Relaxed structures from a DFT study of La on Au's site at the intrinsic stacking fault on (111) in Au (Fm-3m)

They can include metastable forms, forms that only their symmetry keeps from distorting, and reference structures, such as a clean host or a free molecule. Many lattices were held, and may come from another functional. Learned potentials proposed many of the starting structures, and made any amorphous part.

A periodic cell with the fault and a point defect at one site (131 Au and 1 La atoms), relaxed in r2SCAN:
132
Lattice="8.7537 -5.054 0 0 10.108 0 0 0 26.2549" pbc="T T T"
Au 8.752 -3.368 2.344
Au 4.371 -0.839 2.335
Au 7.294 -0.84 2.347
Au 2.92 1.686 2.344
Au 5.838 1.684 2.347
Au 8.752 1.683 2.347
Au 1.459 4.205 2.335
Au 4.378 4.214 2.347
Au 7.3 4.215 2.335
Au 2.919 6.737 2.347
Au 5.834 6.738 2.347
Au 1.459 9.263 2.344
Au 7.289 -4.206 4.714
Au 5.811 -1.67 4.702
Au 8.746 -1.683 4.714
Au 1.459 0.842 4.707
Au 4.382 0.848 4.714
Au 7.295 0.842 4.732
Au 2.926 3.371 4.714
Au 5.86 3.384 4.702
Au 1.459 5.868 4.702
Au 4.377 5.896 4.732
Au 0.002 8.416 4.714
Au 2.915 8.416 4.714
Au 7.249 -2.501 7.051
Au -0.001 0 7.069
Au 2.919 0 7.069
Au 5.817 0.014 7.112
Au 8.751 -0.023 7.112
Au 1.459 2.528 7.069
Au 7.316 2.536 7.112
Au 4.422 2.553 7.051
Au 2.921 5.031 7.112
Au 5.854 5.068 7.112
Au 1.459 7.528 7.051
Au 4.356 7.59 7.112
Au 8.705 -3.341 9.408
Au 2.967 1.713 9.408
Au 1.459 9.209 9.408
Au 5.798 -3.329 9.477
Au 4.316 -0.807 9.522
Au 7.24 -0.83 9.477
Au 5.874 1.725 9.477
Au 1.459 4.141 9.522
Au 4.431 4.224 9.477
Au 7.356 4.247 9.522
Au 0.016 6.685 9.477
Au 2.902 6.685 9.477
Au 7.197 -4.132 11.901
Au 5.753 -1.637 11.902
Au 8.636 -1.64 11.901
La 1.459 0.842 11.935
Au 7.295 0.842 11.9
Au 4.475 0.922 11.901
Au 3.036 3.414 11.901
Au 5.919 3.417 11.902
Au 1.459 5.801 11.902
Au 4.377 5.896 11.9
Au 0.02 8.299 11.901
Au 2.898 8.299 11.901
Au 5.79 -3.33 14.337
Au 4.313 -0.805 14.299
Au 7.238 -0.822 14.337
Au 5.881 1.724 14.337
Au 1.459 4.137 14.299
Au 4.434 4.232 14.337
Au 7.359 4.249 14.299
Au 0.011 6.68 14.337
Au 2.907 6.68 14.337
Au 8.682 -3.328 14.424
Au 2.99 1.726 14.424
Au 1.459 9.183 14.424
Au 5.841 -1.688 16.719
Au 1.459 0.842 16.737
Au 7.295 0.842 16.733
Au 5.83 3.366 16.719
Au 1.459 5.903 16.719
Au 4.377 5.896 16.733
Au 2.943 -1.696 16.76
Au 4.399 0.826 16.76
Au 0.003 3.397 16.76
Au 2.915 3.397 16.76
Au 8.728 3.358 16.76
Au 7.273 5.88 16.76
Au 4.391 -2.53 19.117
Au 7.298 -2.529 19.11
Au 0.001 0.001 19.113
Au 2.917 0.001 19.113
Au 5.846 -0.011 19.117
Au 1.459 2.526 19.113
Au 4.374 2.525 19.11
Au 7.28 2.524 19.117
Au 5.826 5.043 19.117
Au 0.004 5.068 19.117
Au 2.914 5.068 19.117
Au 1.459 7.584 19.11
Au 5.84 -3.372 21.486
Au 1.459 -0.843 21.485
Au 4.377 -0.842 21.481
Au 7.299 -0.844 21.486
Au -0.001 1.685 21.485
Au 2.919 1.685 21.485
Au 5.832 1.682 21.486
Au 1.459 4.212 21.481
Au 4.373 4.21 21.486
Au 7.295 4.212 21.481
Au 0 6.743 21.486
Au 2.918 6.743 21.486
Au 1.459 0.842 23.85
Au 2.919 -1.684 23.858
Au 5.835 -1.684 23.856
Au 4.377 0.841 23.858
Au 7.295 0.842 23.853
Au 0.001 3.37 23.858
Au 2.917 3.37 23.858
Au 5.837 3.37 23.856
Au 8.752 3.37 23.858
Au 1.459 5.895 23.856
Au 4.377 5.896 23.853
Au 7.294 5.895 23.858
Au 7.294 -2.526 26.226
Au 0.003 0.002 26.224
Au 2.915 0.002 26.224
Au 5.837 0.001 26.228
Au 8.752 0 26.228
Au 1.459 2.523 26.224
Au 4.378 2.528 26.226
Au 7.295 2.526 26.228
Au 2.919 5.054 26.228
Au 5.835 5.055 26.228
Au 1.459 7.58 26.226
Au 4.376 7.579 26.228

A periodic cell with the fault and a point defect at one site (131 Au and 1 La atoms), relaxed in r2SCAN:
132
Lattice="8.7537 -5.054 0 0 10.108 0 0 0 26.2549" pbc="T T T"
Au 5.836 -3.369 2.34
Au 8.749 -3.366 2.331
Au 4.377 -0.848 2.331
Au 7.274 -0.83 2.313
Au 2.918 1.685 2.328
Au 5.841 1.688 2.331
Au 1.454 4.214 2.331
Au 4.382 4.214 2.331
Au 7.316 4.224 2.313
Au 0 6.739 2.34
Au 2.918 6.714 2.313
Au 1.459 9.26 2.331
Au 7.308 -4.201 4.722
Au 5.82 -1.679 4.722
Au 8.71 -1.66 4.663
Au 1.458 0.842 4.689
Au 4.378 0.842 4.689
Au 7.282 0.853 4.722
Au 2.918 3.371 4.689
Au 5.879 3.394 4.663
Au 1.456 5.879 4.722
Au 4.38 5.879 4.722
Au 0.016 8.429 4.722
Au 2.918 8.373 4.663
Au 2.918 -0.058 7.025
Au 1.409 2.556 7.025
Au 4.427 2.556 7.025
Au 7.267 -2.499 7.092
Au 0.04 0.023 7.122
Au 5.795 0.023 7.122
Au 8.716 0.01 7.092
Au 7.322 2.555 7.092
Au 2.918 5.007 7.122
Au 5.874 5.064 7.092
Au 1.469 7.543 7.092
Au 4.367 7.543 7.092
Au 5.836 -3.369 9.506
Au 8.668 -3.366 9.511
Au 4.417 -0.919 9.511
Au 7.294 -0.842 9.509
La 2.918 1.685 9.538
Au 5.922 1.688 9.511
Au 7.296 4.212 9.509
Au 1.413 4.285 9.511
Au 4.423 4.285 9.511
Au 0 6.739 9.506
Au 2.918 6.737 9.509
Au 1.418 9.189 9.511
Au 5.873 -1.702 11.932
Au 2.918 -1.636 11.919
Au 7.329 0.819 11.932
Au 0.042 3.345 11.919
Au 5.794 3.345 11.919
Au 8.717 3.352 11.932
Au 1.462 5.937 11.932
Au 4.374 5.937 11.932
Au 7.261 5.873 11.932
Au 1.388 0.801 12.017
Au 4.448 0.801 12.017
Au 2.918 3.451 12.017
Au 5.836 -3.369 14.34
Au 7.28 -0.834 14.326
Au 2.918 1.685 14.343
Au 7.309 4.22 14.326
Au 0 6.739 14.34
Au 2.918 6.722 14.326
Au 8.734 -3.35 14.373
Au 4.37 -0.869 14.373
Au 5.856 1.704 14.373
Au 1.432 4.219 14.373
Au 4.404 4.219 14.373
Au 1.466 9.239 14.373
Au 5.842 -1.688 16.734
Au 8.745 -1.68 16.741
Au 1.461 0.843 16.727
Au 4.375 0.843 16.727
Au 7.3 0.838 16.734
Au 2.918 3.367 16.727
Au 5.844 3.374 16.741
Au 8.748 3.366 16.734
Au 1.46 5.903 16.734
Au 4.376 5.903 16.734
Au 7.289 5.892 16.734
Au 2.918 8.414 16.741
Au 4.378 -2.525 19.107
Au 7.296 -2.529 19.107
Au 0 0 19.097
Au 2.918 0 19.1
Au 5.835 0 19.097
Au 1.459 2.527 19.1
Au 4.377 2.527 19.1
Au 7.294 2.525 19.107
Au 0.002 5.054 19.107
Au 2.918 5.053 19.097
Au 5.834 5.054 19.107
Au 1.458 7.583 19.107
Au 5.836 -3.369 21.473
Au 1.457 -0.841 21.473
Au 4.378 -0.841 21.473
Au 7.294 -0.842 21.474
Au 0 1.683 21.473
Au 2.918 1.685 21.467
Au 5.836 1.683 21.473
Au 1.461 4.212 21.473
Au 4.375 4.212 21.473
Au 7.296 4.212 21.474
Au 0 6.739 21.473
Au 2.918 6.737 21.474
Au 7.293 -4.211 23.845
Au 2.918 -1.683 23.841
Au 5.836 -1.686 23.845
Au 1.462 0.844 23.84
Au 4.374 0.844 23.84
Au 7.296 0.843 23.845
Au 0.001 3.369 23.841
Au 2.918 3.366 23.84
Au 5.835 3.369 23.841
Au 1.458 5.897 23.845
Au 4.378 5.897 23.845
Au 0 8.422 23.845
Au 4.378 -2.526 26.215
Au 7.295 -2.528 26.215
Au 0.007 0.004 26.205
Au 2.918 -0.001 26.217
Au 5.829 0.004 26.205
Au 1.458 2.528 26.217
Au 4.378 2.528 26.217
Au 7.295 2.526 26.215
Au 2.918 5.046 26.205
Au 0.001 5.055 26.215
Au 5.835 5.055 26.215
Au 1.458 7.581 26.215

A periodic cell with the fault and a point defect at one site (131 Au and 1 La atoms), relaxed in r2SCAN:
132
Lattice="8.7537 -5.054 0 0 10.108 0 0 0 26.2549" pbc="T T T"
Au 5.791 -3.344 2.278
Au 7.291 -0.858 2.337
Au 1.461 -0.843 2.304
Au 4.365 -0.831 2.337
Au 0 1.687 2.304
Au 2.962 1.71 2.278
Au 5.851 1.69 2.337
Au 1.462 4.196 2.337
Au 4.389 4.223 2.337
Au 7.293 4.211 2.304
Au 0 6.687 2.278
Au 2.902 6.744 2.337
Au 7.241 -4.181 4.634
Au 1.513 0.873 4.634
Au 0 8.361 4.634
Au 2.88 -1.663 4.736
Au 5.799 -1.674 4.71
Au 7.304 0.805 4.71
Au 4.404 0.869 4.71
Au 0 3.326 4.736
Au 2.954 3.38 4.71
Au 5.873 3.391 4.736
Au 1.45 5.859 4.71
Au 4.349 5.923 4.71
Au 4.377 -2.527 7.128
Au 7.252 -2.452 7.127
La 0 0 7.13
Au 3.004 0 7.127
Au 5.836 0 7.127
Au 4.376 2.527 7.128
Au 7.252 2.452 7.127
Au 1.502 2.602 7.127
Au 0 5.054 7.128
Au 2.918 5.054 7.127
Au 5.75 5.054 7.127
Au 1.502 7.506 7.127
Au 5.875 -3.392 9.519
Au 4.406 -0.869 9.545
Au 7.303 -0.803 9.545
Au 2.879 1.662 9.519
Au 5.798 1.672 9.545
Au 4.347 4.185 9.545
Au 1.451 4.251 9.545
Au 2.956 6.726 9.545
Au 0 6.784 9.519
Au 1.516 -0.875 9.618
Au 0 1.75 9.618
Au 7.238 4.179 9.618
Au 5.855 -1.69 11.928
Au 4.363 0.829 11.928
Au 7.29 0.861 11.928
Au 2.899 3.364 11.928
Au 1.464 5.915 11.928
Au 4.391 5.883 11.928
Au 7.296 -4.213 11.959
Au 2.964 -1.711 11.985
Au 1.457 0.841 11.959
Au 5.79 3.343 11.985
Au 0 3.422 11.985
Au 0 8.425 11.959
Au 5.831 -3.366 14.335
Au 1.461 -0.844 14.341
Au 4.384 -0.837 14.348
Au 7.286 -0.838 14.348
Au 0 1.687 14.341
Au 2.923 1.688 14.335
Au 5.837 1.675 14.348
Au 1.467 4.216 14.348
Au 4.369 4.217 14.348
Au 7.292 4.21 14.341
Au 0 6.733 14.335
Au 2.917 6.729 14.348
Au 7.293 -4.211 16.718
Au 2.917 -1.684 16.719
Au 5.836 -1.686 16.726
Au 1.46 0.843 16.718
Au 4.375 0.843 16.726
Au 7.296 0.843 16.726
Au 0 3.368 16.719
Au 2.917 3.368 16.726
Au 5.837 3.37 16.719
Au 1.458 5.897 16.726
Au 4.378 5.897 16.726
Au 0 8.422 16.718
Au 4.376 -2.527 19.092
Au 7.296 -2.526 19.092
Au 0 0 19.083
Au 2.918 -0.002 19.092
Au 5.836 0 19.092
Au 1.457 2.528 19.092
Au 4.377 2.527 19.092
Au 7.293 2.528 19.092
Au 0 5.054 19.092
Au 2.918 5.054 19.092
Au 5.836 5.052 19.092
Au 1.46 7.582 19.092
Au 5.836 -3.37 21.458
Au 1.455 -0.84 21.458
Au 4.378 -0.842 21.462
Au 7.294 -0.841 21.462
Au 0 1.681 21.458
Au 2.917 1.684 21.458
Au 5.835 1.684 21.462
Au 1.46 4.213 21.462
Au 4.376 4.212 21.462
Au 7.298 4.214 21.458
Au 0 6.739 21.458
Au 2.918 6.737 21.462
Au 7.294 -4.211 23.833
Au 2.912 -1.681 23.822
Au 5.837 -1.684 23.832
Au 1.46 0.843 23.833
Au 4.377 0.841 23.832
Au 7.294 0.843 23.832
Au 0 3.362 23.822
Au 2.917 3.37 23.832
Au 5.842 3.373 23.822
Au 1.46 5.897 23.832
Au 4.377 5.895 23.832
Au 0 8.422 23.833
Au 4.356 -2.515 26.185
Au 7.29 -2.525 26.202
Au 0 0 26.199
Au 2.922 0.003 26.202
Au 5.836 0 26.21
Au 1.464 2.529 26.202
Au 4.398 2.539 26.185
Au 7.295 2.522 26.202
Au 0 5.03 26.185
Au 2.918 5.054 26.21
Au 5.831 5.057 26.202
Au 1.459 7.576 26.202

A periodic cell with the fault and a point defect at one site (131 Au and 1 La atoms), relaxed in r2SCAN:
132
Lattice="8.7537 -5.054 0 0 10.108 0 0 0 26.2549" pbc="T T T"
Au 5.836 -3.369 2.361
Au 8.668 -3.369 2.362
Au 4.42 -0.916 2.362
Au 7.295 -0.842 2.361
La 2.918 1.685 2.364
Au 5.922 1.684 2.362
Au 7.295 4.212 2.361
Au 1.416 4.286 2.362
Au 4.42 4.286 2.362
Au 0 6.739 2.361
Au 2.918 6.739 2.361
Au 1.416 9.191 2.362
Au 5.874 -1.696 4.778
Au 2.918 -1.638 4.751
Au 7.324 0.815 4.778
Au 0.04 3.346 4.751
Au 5.795 3.346 4.751
Au 8.715 3.358 4.778
Au 1.469 5.935 4.778
Au 4.367 5.935 4.778
Au 7.266 5.869 4.778
Au 1.404 0.81 4.858
Au 4.432 0.81 4.858
Au 2.918 3.433 4.858
Au 4.381 -2.51 7.15
Au 7.308 -2.539 7.15
Au 7.282 2.515 7.15
Au 0.017 5.049 7.15
Au 5.819 5.049 7.15
Au 1.455 7.598 7.15
Au 2.918 -0.002 7.186
Au 5.882 -0.027 7.212
Au 1.457 2.528 7.186
Au 4.379 2.528 7.186
Au 8.708 5.027 7.212
Au 2.918 5.107 7.212
Au 5.836 -3.369 9.532
Au 8.749 -3.373 9.541
Au 4.383 -0.845 9.541
Au 2.918 1.685 9.544
Au 5.841 1.681 9.541
Au 1.46 4.218 9.541
Au 4.376 4.218 9.541
Au 0 6.739 9.532
Au 1.453 9.263 9.541
Au 7.317 -0.855 9.558
Au 7.272 4.199 9.558
Au 2.918 6.765 9.558
Au 7.294 -4.211 11.921
Au 2.918 -1.676 11.93
Au 5.836 -1.685 11.921
Au 1.458 0.842 11.919
Au 4.378 0.842 11.919
Au 7.295 0.843 11.921
Au 0.007 3.365 11.93
Au 2.918 3.371 11.919
Au 5.829 3.365 11.93
Au 1.458 5.897 11.921
Au 4.377 5.897 11.921
Au 0 8.423 11.921
Au 5.836 -3.369 14.314
Au 8.752 -3.373 14.318
Au 4.381 -0.842 14.318
Au 7.297 -0.844 14.315
Au 2.918 1.685 14.308
Au 5.837 1.681 14.318
Au 1.461 4.215 14.318
Au 4.375 4.215 14.318
Au 7.293 4.21 14.315
Au 0 6.739 14.314
Au 2.918 6.741 14.315
Au 1.455 9.266 14.318
Au 2.918 -1.684 16.693
Au 5.837 -1.686 16.696
Au 1.462 0.844 16.693
Au 4.374 0.844 16.693
Au 7.297 0.842 16.696
Au 0.001 3.369 16.693
Au 2.918 3.365 16.693
Au 5.835 3.369 16.693
Au 8.752 3.368 16.696
Au 1.458 5.898 16.696
Au 4.377 5.898 16.696
Au 7.293 5.896 16.696
Au 4.378 -2.526 19.066
Au 7.295 -2.528 19.066
Au 0.006 0.004 19.056
Au 2.918 -0.001 19.068
Au 5.83 0.004 19.056
Au 1.458 2.528 19.068
Au 4.378 2.528 19.068
Au 7.295 2.526 19.066
Au 2.918 5.047 19.056
Au 0.001 5.054 19.066
Au 5.835 5.054 19.066
Au 1.458 7.582 19.066
Au 5.836 -3.369 21.445
Au 8.749 -3.366 21.435
Au 4.376 -0.848 21.435
Au 7.273 -0.83 21.419
Au 2.918 1.685 21.432
Au 5.841 1.688 21.435
Au 1.454 4.214 21.435
Au 4.382 4.214 21.435
Au 7.317 4.224 21.419
Au 0 6.739 21.445
Au 2.918 6.714 21.419
Au 1.459 9.26 21.435
Au 7.308 -4.2 23.827
Au 5.819 -1.679 23.827
Au 8.708 -1.658 23.766
Au 1.457 0.841 23.792
Au 4.378 0.841 23.792
Au 7.282 0.854 23.827
Au 2.918 3.371 23.792
Au 5.882 3.396 23.766
Au 1.455 5.879 23.827
Au 4.381 5.879 23.827
Au 0.017 8.429 23.827
Au 2.918 8.37 23.766
Au 2.918 -0.063 26.122
Au 1.405 2.558 26.122
Au 4.431 2.558 26.122
Au 7.266 -2.5 26.199
Au 0.04 0.023 26.226
Au 5.796 0.023 26.226
Au 8.716 0.011 26.199
Au 7.323 2.554 26.199
Au 2.918 5.008 26.226
Au 5.874 5.065 26.199
Au 1.468 7.543 26.199
Au 4.367 7.543 26.199

A periodic cell with the fault and a point defect at one site (131 Au and 1 La atoms), relaxed in r2SCAN:
132
Lattice="8.7537 -5.054 0 0 10.108 0 0 0 26.2549" pbc="T T T"
Au 5.875 -3.392 2.369
Au 4.405 -0.87 2.395
Au 7.304 -0.804 2.395
Au 2.879 1.662 2.369
Au 5.798 1.674 2.395
Au 1.45 4.25 2.395
Au 4.348 4.184 2.395
Au 2.956 6.728 2.395
Au 0 6.784 2.369
Au 1.513 -0.874 2.473
Au 0 1.747 2.473
Au 7.24 4.18 2.473
Au 7.293 -4.211 4.803
Au 2.963 -1.711 4.827
Au 5.852 -1.69 4.767
Au 1.461 0.843 4.803
Au 4.364 0.831 4.767
Au 7.291 0.859 4.767
Au 5.791 3.343 4.827
Au 0 3.422 4.827
Au 2.901 3.364 4.767
Au 1.463 5.913 4.767
Au 4.39 5.884 4.767
Au 0 8.421 4.803
Au 5.836 0 7.149
Au 2.918 5.054 7.149
Au 4.399 -2.54 7.175
Au 7.296 -2.521 7.158
Au 0 0 7.162
Au 2.923 -0.004 7.158
Au 1.458 2.533 7.158
Au 4.355 2.514 7.175
Au 7.289 2.525 7.158
Au 0 5.079 7.175
Au 5.831 5.05 7.158
Au 1.464 7.579 7.158
Au 5.842 -3.373 9.538
Au 1.46 -0.843 9.526
Au 4.377 -0.841 9.527
Au 7.294 -0.843 9.527
Au 0 1.686 9.526
Au 2.911 1.681 9.538
Au 5.837 1.684 9.527
Au 1.46 4.211 9.527
Au 4.377 4.213 9.527
Au 7.294 4.211 9.526
Au 0 6.746 9.538
Au 2.917 6.738 9.527
Au 7.297 -4.213 11.911
Au 2.919 -1.685 11.911
Au 5.836 -1.683 11.908
Au 1.457 0.841 11.911
Au 4.378 0.842 11.908
Au 7.294 0.842 11.908
Au 0 3.37 11.911
Au 2.918 3.371 11.908
Au 5.835 3.369 11.911
Au 1.46 5.895 11.908
Au 4.376 5.896 11.908
Au 0 8.426 11.911
Au 5.835 -3.369 14.301
Au 1.457 -0.841 14.301
Au 4.378 -0.842 14.303
Au 7.294 -0.842 14.303
Au 0 1.682 14.301
Au 2.919 1.685 14.301
Au 5.836 1.683 14.303
Au 1.46 4.212 14.303
Au 4.376 4.212 14.303
Au 7.297 4.213 14.301
Au 0 6.738 14.301
Au 2.918 6.737 14.303
Au 7.294 -4.211 16.685
Au 2.911 -1.681 16.674
Au 5.837 -1.684 16.684
Au 1.46 0.843 16.685
Au 4.377 0.841 16.684
Au 7.294 0.843 16.684
Au 0 3.362 16.674
Au 2.917 3.37 16.684
Au 5.842 3.373 16.674
Au 1.46 5.897 16.684
Au 4.377 5.895 16.684
Au 0 8.422 16.685
Au 4.355 -2.514 19.037
Au 0 0 19.05
Au 4.399 2.54 19.037
Au 0 5.029 19.037
Au 7.289 -2.525 19.053
Au 2.923 0.004 19.053
Au 5.836 0 19.063
Au 1.464 2.529 19.053
Au 7.296 2.521 19.053
Au 2.918 5.054 19.063
Au 5.831 5.058 19.053
Au 1.458 7.575 19.053
Au 5.791 -3.343 21.384
Au 7.291 -0.859 21.444
Au 1.461 -0.843 21.409
Au 4.364 -0.831 21.444
Au 0 1.687 21.409
Au 2.963 1.711 21.384
Au 5.852 1.69 21.444
Au 1.463 4.195 21.444
Au 4.39 4.223 21.444
Au 7.293 4.211 21.409
Au 0 6.686 21.384
Au 2.901 6.744 21.444
Au 7.24 -4.18 23.739
Au 1.513 0.874 23.739
Au 0 8.361 23.739
Au 2.879 -1.662 23.842
Au 5.798 -1.674 23.817
Au 7.304 0.804 23.817
Au 4.405 0.87 23.817
Au 0 3.324 23.842
Au 2.956 3.38 23.817
Au 5.875 3.392 23.842
Au 1.45 5.858 23.817
Au 4.348 5.924 23.817
Au 4.377 -2.527 26.233
Au 7.252 -2.453 26.233
La 0 0 26.233
Au 3.003 0 26.233
Au 5.836 0 26.233
Au 4.377 2.527 26.233
Au 7.252 2.453 26.233
Au 1.502 2.601 26.233
Au 0 5.054 26.233
Au 2.918 5.054 26.233
Au 5.751 5.054 26.233
Au 1.502 7.507 26.233
